At the r2SCAN+rVV10 level, Au$_{Ru}$ in tetragonal Sc$_2$RuAgC [P4/mmm] (1 out of 6) shows a density of electronic states g(E) within roughly 0.4 eV on either side of the Fermi level of 0.434 states/eV per atom.

According to GGA-PBEsol, Zn$_{Mg}$ in cubic Mg$_2$Sc$_6$CO [Fm$\bar{3}$m] (1 out of 6) has a density of electronic states g(E) within roughly 0.4 eV on either side of the Fermi level of 0.923 states/eV per atom.

At the GGA-PBEsol level, SrCu3 [R-3m] shows a density of electronic states g(E) within roughly 0.4 eV on either side of the Fermi level of 0.400 states/eV per atom.

At the r2SCAN-L level, orthorhombic Ti$_2$Ru$_3$RhAl$_2$ [Pmm2] shows a density of electronic states g(E) within roughly 0.4 eV on either side of the Fermi level of 0.358 states/eV per atom.

At the HSE03 level, N$_{O}$ (next to 2 W) in orthorhombic IrWO$_5$ [Amm2] (x_N = 5%) shows a density of electronic states g(E) within roughly 0.4 eV on either side of the Fermi level of 0.208 states/eV per atom.

According to SCAN, cubic Cd$_2$Ge [Fm$\bar{3}$m] has a density of electronic states g(E) within roughly 0.4 eV on either side of the Fermi level of 0.244 states/eV per atom.

At the r²SCAN level, Na$_{Ca}$ in cubic Ca$_3$InO [Pm$\bar{3}$m] (x_Na = 16.7%) shows a density of electronic states g(E) within roughly 0.4 eV on either side of the Fermi level of 0.461 states/eV per atom.

At the GGA-PBEsol level, Ru$_{Pd}$ in L12 PdCu$_3$ [Pm$\bar{3}$m] (1 out of 8) shows a density of electronic states g(E) within roughly 0.4 eV on either side of the Fermi level of 0.528 states/eV per atom.

According to GGA-PBEsol, rhombohedral Sc$_8$C$_3$NS$_3$ [R$\bar{3}$m] (remark: doubtful: the average over energy may be far from the value at the Fermi level itself, and can even change the other way) has a density of electronic states g(E) within roughly 0.4 eV on either side of the Fermi level of 0.347 states/eV per atom.

At the HSE level, P$_{Se}$ in monoclinic Y$_4$CSeS$_2$ [P2/m] (x_P = 25%) shows a density of electronic states g(E) within roughly 0.4 eV on either side of the Fermi level of 0.232 states/eV per atom.

At the GGA-PBEsol level, Ge$_{C}$ (site 3 of 7) in orthorhombic Hf$_4$Nb$_2$TiC$_7$ [Imm2] (1 out of 14) shows a density of electronic states g(E) within roughly 0.4 eV on either side of the Fermi level of 0.273 states/eV per atom.

According to optB88-vdW, V$_{Se}^{0}$ in hexagonal indium(I) selenide (In$_2$Se) [P6$_3$/mmc] (24 atoms per supercell) has a density of electronic states g(E) within roughly 0.4 eV on either side of the Fermi level of 0.336 states/eV per atom.

According to MS0, Hf$_{In}$ (11-fold site) in trigonal Pt$_2$In$_3$ [P$\bar{3}$m1] (x_Hf = 11.1%) has a density of electronic states g(E) within roughly 0.4 eV on either side of the Fermi level of 0.257 states/eV per atom.

According to HSE, N$_{i}^{0}$ in monoclinic PdZn$_3$ [C2/m] (32 atoms per supercell) has a density of electronic states g(E) within roughly 0.4 eV on either side of the Fermi level of 0.223 states/eV per atom.

At the r²SCAN level, S$_{C}$ in niobium gallium carbide MAX phase [P6$_3$/mmc] (1 out of 8) shows a density of electronic states g(E) within roughly 0.4 eV on either side of the Fermi level of 0.440 states/eV per atom.

According to r2SCAN-L, monoclinic Sc$_2$Ag$_3$Ga$_2$ [C2/m] has a density of electronic states g(E) within roughly 0.4 eV on either side of the Fermi level of 0.543 states/eV per atom.